Computed values

| Formula | Case | Functional | Remark | Infrared intensity gained (per cell, as that of one line of the same height) [km/mol] |
|---|---|---|---|---|
| amorphous SiO2 with 4.1 OH per nm² | gain peak (mostly the O-H stretch of hydrogen-bonded OH bonded to Si; the higher in wavenumber of 2 such) in the infrared difference spectrum (after less before, reacting groups only, field normal to the surface, 20 cm-1 line width) of the step O-H* + SiMe3(OMe) → O-SiMe2(OMe)* + CH4, 1.5 nm² cell | r²SCAN+rVV10 | not checked against measurements; one small patch, and a learned potential made the glass; the product may have lower forms | 12 |
| hydroxylated α-Al<sub>2</sub>O<sub>3</sub>(0001) surface with 15.3 bridging OH groups per nm² | gain peak (mostly the O-H stretch of hydrogen-bonded OH bonded to two Al and Zn) in the infrared difference spectrum (after less before, reacting groups only, field normal to the surface, 20 cm-1 line width) of the step O-SiMe3* + ZnEt2 → O-ZnEt* + SiMe3Et (earlier: SiMe3(NMe2) binds at O-H and loses NMe2 as HNMe2), 1.4 nm² cell | r²SCAN+rVV10 | not checked against measurements; the product may have lower forms | 1.5 |
| clean p(2×2)-reconstructed Si(100) surface with asymmetric dimers | gain peak (mostly the C-C stretch of CH3 bonded to C) in the infrared difference spectrum (after less before, reacting groups only, field normal to the surface, 20 cm-1 line width) of the step Hf(NEtMe)4 → Hf(NEtMe)3* + NEtMe*, 1.2 nm² cell | r²SCAN+rVV10 | not checked against measurements; the product may have lower forms | 6.1 |
| Ru(0001)-(2×2)-O (hcp hollow, 1/4 ML) | gain peak (mostly the scissor of CH2 bonded to C and Ru) in the infrared difference spectrum (after less before, reacting groups only, field normal to the surface, 20 cm-1 line width) of the step Pt(MeCp)Me3 → C9H15Pt* + H* (Pt(MeCp)Me3 dissociates at a C-H bond of the ring's methyl), 1.0 nm² cell | r²SCAN+rVV10 | not checked against measurements; the product may have lower forms | 3.8 |